Calculated properties

| compound | space group | case | functional | remark | result |
|---|---|---|---|---|---|
| CH₃CHNCH₃(ads) on Ru(10-11) | - | - | RPBE//rev-vdW-DF2 | the same calculation in rev-vdW-DF2 missed its lab check on binding energies | G_ads (harmonic), 10 Pa, 200 °C 0.56 eV; G_ads (harmonic), 10 Pa, 300 °C 0.85 eV; G_ads (harmonic), 10 Pa, 400 °C 1.14 eV |
| fragmentation of adsorbed CHCHCHC into CHCHC and CH adspecies on Al-terminated RuAl(100) | - | - | harmonic transition-state theory on r2SCAN+rVV10//rev-vdW-DF2 | the same calculation in rev-vdW-DF2 missed its lab check on barriers | log₁₀ of the forward rate constant k_f (s⁻¹) at 200 °C -1.1; log₁₀ of the forward rate constant k_f (s⁻¹) at 300 °C 1.4; log₁₀ of the forward rate constant k_f (s⁻¹) at 400 °C 3.1; log₁₀(k_−1/s⁻¹), reverse step, per site with θ = 1 for each reacting adsorbate, T = 300 °C 6.3 |
| dissociation of adsorbed CH₃OH into adsorbed CH₃O and H on the Co/Si-terminated CoSi(100) surface | - | - | r2SCAN+rVV10//rev-vdW-DF2 | not checked against measurements; the energy of spin polarization is rev-vdW-DF2's; the slab's lower magnetic state isn't used | ΔE_rxn (species adsorbed separately) -0.45 eV |
| methyl-functionalized amorphous SiO₂ (model of SiOCH) with 2.8 Si-CH₃/nm² and 1.4 OH/nm² | - | reaction benzaldehyde → C7H6O(CH3)* (in which the surface's Si-C bond parts, with what it took from the surface in brackets), supercell area 1.45 nm², p_gas = 10 Pa | transition-state theory on rev-vdW-DF2//r2SCAN+rVV10 | this method missed its lab check on sticking probabilities; a lower, reacted state exists; one patch of a glass that a learned potential made; the slab may have a lower form; with estimated vibrations | log10 of the net turnover frequency in s⁻¹ at 150 °C, neglecting competing reactions -26.9; log10 of the net turnover frequency in s⁻¹ at 250 °C, neglecting competing reactions -22.0; log10 of the net turnover frequency in s⁻¹ at 350 °C, neglecting competing reactions -18.7; log10 of the net turnover frequency in s⁻¹ at 450 °C, neglecting competing reactions -16.3 |
| HfO₂(-111) (monoclinic, hydroxylated, 2.3 terminal OH nm⁻² + 2.3 bridging OH nm⁻²) | - | surface Hf atom (bonded to 6 O, and to O of the adsorbate; 1.8 Å below the adsorbate-free surface's top heavy atom) beside intact adsorbed tBuCOOH, surface coverage 0.76 nm⁻² | HSE06 ΔSCF on r2SCAN+rVV10 geometries | its lab check passed, but had no case like this; its calibration, in a metal, may not carry over; at best metastable, as a reacted form is lower; less sure for a transition metal in a compound | Hf 4f7/2 core ionization energy (relative to the vacuum level of the surface with no adsorbate, calibrated using one experimental peak) 21.54 eV |
| monoclinic GaInO₄Zn | P2/m | vacancy–tin defect pair (v_O–Sn_Ga), ordered cation arrangement, at the O site with 2 Ga and 2 Zn nearest neighbours, mean distance 1.99 Å, net magnetization 0 μB in charge state +3 and 1 μB in charge state +2, metastable structure in charge state +3 | r²SCAN | one charge is never the lowest (negative U); the pair isn't bound at some charges; one charge would lose its carrier to a band; the carrier changes its orbital on the way; from an extrapolated curve; such barriers missed their lab check, and real ones can be far lower | classical barrier for electron capture at charge state +3 (configuration-coordinate diagram) 0.07 eV |
| P42/nmc Hf₀.₅Zr₀.₅O₂ containing 12.5 cation% Nb and compensating cation vacancies on 3.12% of the cation sites | - | unstressed, disorder represented by a single Zr₁₄Hf₁₃Nb₄O₆₄ quasirandom cell | HSE06 on r2SCAN+rVV10 geometries | the same calculation in r2SCAN+rVV10 missed its lab check; the tetragonal cell is distorted, and is tetragonal only on average | energy referenced to the polar Pca21 structure 26.2 meV per formula unit |
| Si₃₂C₁₆O₄₈H₃₂ model of organosilicate glass (SiCOH) in which one bridge in four is CH₂ | - | one H2 molecule, one cell's permeation bottleneck, inside a 9 Si/3 C/6 O ring, center 1.06 Å from the nearest original glass atom position, tightest contact 1.94 Å from H to H | rev-vdW-DF2 on r2SCAN+rVV10 geometries | not checked against measurements; the glass is a bond-switching model | energy barrier for permeation from the gas phase to the highest saddle point on the most favourable path through the glass 0.44 eV; diffusion activation energy E_D (maximum along the most favourable pathway through the glass, measured from the most stable site) 0.56 eV |
| As in place of one Si atom 2.6 Å below the Si/Ti-terminated Ti5Si3(0001) surface | - | - | rev-vdW-DF2 | this method missed its lab check on pure metals | energy change on replacing one silicon atom with arsenic drawn from gaseous AsH₃ less 3/2 H₂, the removed atom going to solid silicon -1.25 eV; energy of segregation from the corresponding site 5.1 Å deep to this site (negative if favorable) 0.02 eV |
| a-Al₂O₃ with F coverage of 7.2 nm⁻² | - | surface O atom (bonded to Mo of the adsorbate; 1.6 Å above the adsorbate-free surface's top heavy atom) beside reacted MoF6 (turned into F6MoO (with O from the slab, on Al)), surface coverage 0.90 nm⁻² | r2SCAN ΔSCF on r2SCAN+rVV10 geometries | its lab check passed, but had no case like this; one small patch, and a learned potential made the glass; the surface is metastable, as it has a lower form; other products may be lower | O 1s initial-state shift vs. the substrate line 2.57 eV |
| Ge in place of one Si atom 3.3 Å below the Ni/Si-terminated NiSi(010) surface | - | axes b < a < c | RPBE on rescaled rev-vdW-DF2 geometries | the same calculation in rev-vdW-DF2 missed its lab check on pure metals | E_sub (Ge replacing Si, solid Ge and Si as references) 0.50 eV; energy of segregation from the corresponding site 5.0 Å deep to this site (negative if favorable) -0.02 eV |
| CH₃F on Si-terminated tetragonal MoSi₂(112) | - | - | detailed balance with unit sticking on r2SCAN+rVV10//rev-vdW-DF2 | the same calculation in rev-vdW-DF2 missed its lab check on binding energies | log10 of the thermal desorption rate constant k_des in s⁻¹ at 200 °C 11.9; log10 of the thermal desorption rate constant k_des in s⁻¹ at 300 °C 12.1; log10 of the thermal desorption rate constant k_des in s⁻¹ at 400 °C 12.3 |